NiCu₅Zn₂ [#123]; r2SCAN; CIE L* 87; color coordinate a* 1; colour coordinate b* 8; C* (CIELAB color) 8
NdRh₃C [#221]; r2SCAN; CIE L* 78; color coordinate a* -6; colour coordinate b* 2; C* (CIELAB color) 6
Sr2InGa3 [Cm]; r2SCAN; CIE L* 82; color coordinate a* -4; colour coordinate b* -2; C* (CIELAB color) 5
RuPtGaAl [F-43m]; r2SCAN; CIE L* 72; color coordinate a* 2; colour coordinate b* 0.00; C* (CIELAB color) 2
CaIrPtAl₂ [#129]; r2SCAN; CIE L* 82; color coordinate a* 1; colour coordinate b* 2; C* (CIELAB color) 3
La₈ZnAl₂ [#71]; r2SCAN; CIE L* 86; color coordinate a* -1; colour coordinate b* 1; C* (CIELAB color) 2
Sc₃Zr₃IrTe₂ [#189]; r2SCAN; CIE L* 76; color coordinate a* -2; colour coordinate b* 10; C* (CIELAB color) 10
Pd₉InBi₂ [#123]; r2SCAN; CIE L* 85; color coordinate a* 0.00; colour coordinate b* 1; C* (CIELAB color) 1
BaAg2ZnGa [Imm2]; r2SCAN; CIE L* 86; color coordinate a* -3; colour coordinate b* 3; C* (CIELAB color) 4
SnSe [#42]; r²SCAN+rVV10; CIE L* 77; color coordinate a* 2; colour coordinate b* -5; C* (CIELAB color) 5
BaSr₃Ir [#63]; r²SCAN+rVV10; CIE L* 74; color coordinate a* -3; colour coordinate b* 3; C* (CIELAB color) 4
BaZnAs [#12]; r²SCAN+rVV10; CIE L* 67; color coordinate a* -2; colour coordinate b* -3; C* (CIELAB color) 3
PbFe(BO₃)₂ [#148]; r²SCAN+U; CIE L* 56; color coordinate a* 3; colour coordinate b* 20; C* (CIELAB color) 20
IrCu₂Zn₆ [#164]; r2SCAN; CIE L* 84; color coordinate a* 2; colour coordinate b* 3; C* (CIELAB color) 3
ZnAl₁₄Si [#38]; r2SCAN; CIE L* 97; color coordinate a* 0.00; colour coordinate b* 0.00; C* (CIELAB color) 0.00
Pd₂PtZn₂ [#65]; r2SCAN; CIE L* 80; color coordinate a* 0.00; colour coordinate b* 5; C* (CIELAB color) 5